Simulation summary

compound & space group & case & theory & remark & E_f [eV] \\
\hline
Ag2InGaTe4 & I-42m & neutral Ag_Ga defect, 32-atom cell, chemical potentials of the pure elements & r2SCAN+D3(BJ) & - & 1.5 \\
Mg2AgInS4 & Cm & neutral S vacancy (next to 1 Ag, 2 In and 1 Mg), 32-atom cell, from the pure elements & HSE06 & doubtful: it includes the strain energy of another functional's geometry & 2.7 \\
Ti5InGa2 & I4/mcm & neutral Ti-on-Ga antisite, 32-atom cell, from the pure elements & PBEsol & - & 1.2 \\
Hf2TiVO8 & Pmmm & neutral v_Hf defect (site 2 of 2), 36-atom cell, chemical potentials of the pure elements & PBEsol & - & 10.7 \\